Simulation summary

hydrolysis of the Si–F bond in Si(SiH3)3–F (a cluster model of halogen-etched silicon) in aqueous solution, associative pathway in pure water, 3 extra explicit H2O / ωB97M-V/C-PCM//B3LYP-D4 (remark: this method missed its lab check) / ΔG‡(25 °C, largest rise from reactants or any earlier minimum) 89.4 kJ mol⁻¹ / decadic logarithm of the Eyring–Polanyi rate per bond in s⁻¹ at 25 °C in neat water -2.9
reaction in water of the HF2⁻ anion with the silicon nitride model compound Si(OH)3-N(SiH3)2 to break the Si–N bond, 1 M etchant, 3 more waters treated explicitly, associative channel, distinct from the lowest-lying path found / PBE0-D3(BJ)/SMD//B3LYP-D4 (remark: this method missed its lab check; ωB97M-V's Si-N barriers are far below those from measured etch rates) / ΔG‡(25 °C, largest rise from reactants or any earlier minimum) 77.3 kJ mol⁻¹
hydrolysis of SiF3-OSi(NH2)3 (a SiON cluster model) at the Si-O bond by liquid water, alternative associative route rather than the lowest found, in neat water with 3 additional explicit waters / ωB97M-V/C-PCM//B3LYP-D4 (remark: this method missed its lab check) / ΔG‡(25 °C, largest rise from reactants or any earlier minimum) 61.8 kJ mol⁻¹
the aqueous cleavage of the Si-O bond of SiF3-OSi(CH3)3 (a cluster model of a silylated oxide or low-k film) by HF, 3 further explicit waters, etchant at 1 mol/L, associative path / r²SCAN-D4/SMD//B3LYP-D4 (remark: this method missed its lab check) / ΔG‡(25 °C, largest rise from reactants or any earlier minimum) 40.3 kJ mol⁻¹ / log10 of the Eyring rate constant per bond (s⁻¹) at 25 °C and 1 M etchant 5.7
Si–Si scission by HF(aq) at Si(OH)2-Si in a Si(100) cluster model (edge site, H-terminated Si10 cage), associative pathway, 3 additional explicit waters, etchant concentration 1 mol/L / ωB97M-V/SMD//B3LYP-D4 (remark: this method missed its lab check; the vibrations don't confirm a saddle) / ΔG‡(25 °C, largest rise from reactants or any earlier minimum) 57.5 kJ mol⁻¹ / log10 of the Eyring rate constant per bond (s⁻¹) at 25 °C and 1 M etchant 2.7 / log10 of the dilute-limit bimolecular TST rate constant per bond in M⁻¹ s⁻¹ at 25 °C 2.7
the aqueous cleavage of the Ti-O bond of Ti(OH)2F-OTi(OH)3 (a cluster model of TiO2) by HF2⁻, 3 further explicit waters, etchant at 1 mol/L, an alternative to the lowest path found, a path on which the metal first binds the new group / PBE0-D3(BJ)/SMD//B3LYP-D4 (remark: this method missed its lab check; the metal has fewer neighbors than in many solids, so may react far more easily than its film; the metal may hold too few waters; ωB97M-V's barriers on metals are below measured ones; forms with a further bridge, which can be much lower, were left out) / ΔG‡(25 °C, largest rise from reactants or any earlier minimum) 61.9 kJ mol⁻¹
the aqueous cleavage of the Si-N bond of Si(NH2)3-NHCH3 (a cluster model of SiCN) by water (helped by H3PO4), 3 further explicit waters, etchant at 1 mol/L, an alternative to the lowest path found, associative path / r²SCAN-D4/SMD//B3LYP-D4 (remark: this method missed its lab check; ωB97M-V's Si-N barriers are far below those from measured etch rates) / ΔG‡(25 °C, largest rise from reactants or any earlier minimum) 48.7 kJ mol⁻¹
aqueous H2O2 oxidation of the Ge-Si bond in a Ge(OSiH3)2(SiH3)-SiH3 cluster representing SiGe with a native oxide layer, pathway other than the lowest located, oxidation via two or more elementary steps, 3 additional waters treated explicitly, 1 molar etchant / ωB97M-V/C-PCM//B3LYP-D4 (remark: this method missed its lab check; ωB97M-V's barriers for Ge and SiGe are far above those from measured etch rates) / ΔG‡(25 °C, largest rise from reactants or any earlier minimum) 110.1 kJ mol⁻¹
the aqueous cleavage of the Si-O bond of SiF3-OSi(OH)3 (a cluster model of SiO2) by water (helped by H2PO4⁻), 3 further explicit waters, etchant at 1 mol/L, an alternative to the lowest path found, associative path / ωB97M-V/SMD//B3LYP-D4 (remark: this method missed its lab check; the vibrations don't confirm a saddle) / ΔG‡(25 °C, largest rise from reactants or any earlier minimum) 48.5 kJ mol⁻¹
the aqueous cleavage of the Si-N bond of Si(OH)3-NH2 (a cluster model of silicon nitride) by water (helped by F⁻), 3 further explicit waters, etchant at 1 mol/L, an alternative to the lowest path found, associative path / LC-ωPBE-D3(BJ)/SMD//B3LYP-D4 (remark: this method missed its lab check; ωB97M-V's Si-N barriers are far below those from measured etch rates) / ΔG‡(25 °C, largest rise from reactants or any earlier minimum) 55.8 kJ mol⁻¹
[In(OH)3-OSi(OH)3]⁻ + OH⁻ reaction (In–O bond cleavage, aqueous, cluster model of In silicate), 3 additional explicit water molecules, 1 M etchant, hydrolysis / ωB97M-V/SMD//B3LYP-D4 (remark: this method missed its lab check; continuum solvation is poor at so high a charge; the metal has fewer neighbors than in many solids, so may react far more easily than its film; the metal may hold too few waters; ωB97M-V's barriers on metals are below measured ones; forms with a further bridge, which can be much lower, were left out) / ΔG‡(25 °C, largest rise from reactants or any earlier minimum) 33.9 kJ mol⁻¹ / log10 of the Eyring rate constant per bond (s⁻¹) at 25 °C and 1 M etchant 6.9
aqueous oxidation of the Ge-Ge bond of Ge(GeH3)(SiH3)(OH)-GeH3 (a cluster model of SiGe) by HO2⁻, one-step oxidation, [etchant] = 1 M, 3 extra explicit H2O / LC-ωPBE-D3(BJ)/SMD//B3LYP-D4 (remark: this method missed its lab check; ωB97M-V's barriers for Ge and SiGe are far above those from measured etch rates) / ΔG‡(25 °C, largest rise from reactants or any earlier minimum) 108.1 kJ mol⁻¹ / log10 of the Eyring rate constant per bond (s⁻¹) at 25 °C and 1 M etchant -6.1
NH3 attack on a Hf(OH)3-OHf(OH)3 cluster representing HfO2 with Hf–O bond rupture in aqueous medium, extra explicit waters: 3, etchant: 1 M, path: new group binds to the metal first / PBE0-D3(BJ)/SMD//B3LYP-D4 (remark: this method missed its lab check; the metal has fewer neighbors than in many solids, so may react far more easily than its film; the metal may hold too few waters; ωB97M-V's barriers on metals are below measured ones; forms with a further bridge, which can be much lower, were left out) / ΔG‡(25 °C, largest rise from reactants or any earlier minimum) 60.1 kJ mol⁻¹ / log10 of the Eyring rate constant per bond (s⁻¹) at 25 °C and 1 M etchant 2.3
Si-N bond breaking in silicon nitride (modeled by the cluster Si(NH2)2F-NHSiH3) by an aqueous etchant of HF plus HCl, associative reaction path, 1 M etchant as a preformed complex, 3 added explicit waters / PBE0-D3(BJ)/SMD//B3LYP-D4 (remark: this method missed its lab check; probably overstates the barrier, as another protonated group would leave first; ωB97M-V's Si-N barriers are far below those from measured etch rates) / ΔG‡(25 °C, largest rise from reactants or any earlier minimum) 32.3 kJ mol⁻¹ / log₁₀(k_TST/s⁻¹) per bond (25 °C, [preassociated etchant] = 1 M) 7.1
aqueous cleavage of the Si-O bond of SiF3-OSi(CH3)3 (a cluster model of a silylated oxide or low-k film) by acid hydrolysis with H3O⁺, associative pathway, 3 additional explicit waters, etchant concentration 1 mol/L / LC-ωPBE-D3(BJ)/SMD//B3LYP-D4 (remark: this method missed its lab check) / ΔG‡(25 °C, largest rise from reactants or any earlier minimum) 77.1 kJ mol⁻¹ / log10 of the Eyring rate constant per bond (s⁻¹) at 25 °C and 1 M etchant -0.7
HF attack on a Si(OSiH3)F2-OSiH3 cluster representing SiO2 with Si–O bond rupture in aqueous medium, 1 M etchant, 3 more waters treated explicitly, associative channel, distinct from the lowest-lying path found / LC-ωPBE-D3(BJ)/SMD//B3LYP-D4 (remark: this method missed its lab check) / ΔG‡(25 °C, largest rise from reactants or any earlier minimum) 59.1 kJ mol⁻¹